First-principles data

1. Sc3HfCu2 in P4/mmm: DFT-PBEsol energy of formation -0.16 eV/atom
2. ordered Ti3Mo0.5W0.5Co2 in I4/mmm: PET-OMat-S (machine-learned potential) lowest optical phonon at the zone centre (negative if imaginary) 94.17 cm⁻¹
3. MoPt2-type VPt2, -0.75% (010) biaxial strain: MEAM (force field) energy relative to the unstrained cell 2.087 meV/atom, mean in-plane stress, positive in tension -2.980 GPa
4. Ta2Mn3Si in R-3m: PBEsol+SOC density of states within about 0.2 eV of the Fermi level 0.916 states/eV per atom, largest spin moment on one atom 1.116 μB, largest orbital moment on one atom, in size 0.005 μB
5. rutile VO2 in P42/mnm: DFT-HSE06 (remark: doubtful: the result may have an error that comes from the set-up or the analysis; without LO-TO splitting) top optical phonon 817 cm-1; vs measured: VO2 (low-temperature phase, P21/c): highest zone-centre phonon = 710 cm⁻¹ (infrared-active, E perpendicular to a_m, infrared spectroscopy)
6. BaSr2CaSe4 in P2/m, -3% uniaxial strain along [100], other dimensions held: DFT-PBEsol lowest optical phonon at the zone centre (negative if imaginary) 59.74 cm⁻¹
7. NbV2B6 in P6/mmm: rMGGAC (remark: doubtful: the run may have ended in a false, metastable or unconverged electronic or spin state) density of states within about 0.2 eV of the Fermi level 0.438 states/eV per atom
8. Zr4SiGe7 in Cm: r2SCAN+SOC density of states within about 0.4 eV of the Fermi level 0.293 states/eV per atom, energy of mixing from ZrSi2 and ZrGe2 in the Cmcm structure 5.942 meV/atom
9. ZB GaAs: DFT-r2SCAN mean lattice thermal conductivity at 300 K 43.76 W/(m K), mean lattice thermal conductivity at 300 K with a single isotope of each element 44.90 W/(m K); vs measured: thermal conductivity = 46 W/(m K) (typical value)
10. CdMn4Se4Te in Cm, in the unit cell of CdZn4Se4Te: PBEsol+DMFT largest lasting moment of a d shell in the paramagnet 4.753 μB, largest instantaneous moment of a d shell 4.779 μB
11. ordered MoS0.5SeTe0.5 in R3m, -2.4% (0001) biaxial strain: r2SCAN+D3(BJ) (remark: without LO-TO splitting) top optical phonon 442 cm-1
12. Sr2SiO4 in I4/mmm: DFT-PBEsol lowest optical phonon at the zone centre (negative if imaginary) 145.4 cm⁻¹, mean lattice thermal conductivity at 300 K 11.90 W/(m K), lattice thermal conductivity across the c axis at 300 K 12.83 W/(m K), lattice thermal conductivity along the c axis at 300 K 10.02 W/(m K), mean lattice thermal conductivity at 300 K with a single isotope of each element 11.95 W/(m K), mean electronic relative permittivity 3.851